Simulation summary

r2SCAN meta-GGA run on Ba6CuAu (P-31c, #163) finished: net magnetic moment μ = 0.06 μB per atom
r2SCAN meta-GGA run on ZnMnAl4Se8 (C2) finished: net magnetic moment μ = 0.00 μB per atom
r2SCAN+rVV10 run on PuBr2 (P-3m1, #164) finished: net magnetic moment μ = 2.00 μB per atom
r2SCAN+rVV10 run on RbZn2NpBr8 (R-3, #148) finished: net magnetic moment μ = 0.33 μB per atom
r2SCAN meta-GGA run on Sc2TiCo5B2 (P4/mbm) finished: net magnetic moment μ = 0.02 μB per atom
r2SCAN+U run on Rb2KPu3O12 (R-3m, #166) finished: net magnetic moment μ = 0.06 μB per atom
r2SCAN meta-GGA run on V6PdGe (Pm-3, #200) finished: net magnetic moment μ = 0.00 μB per atom
r2SCAN+rVV10 run on Sr2CoIr (R3m) finished: net magnetic moment μ = 0.00 μB per atom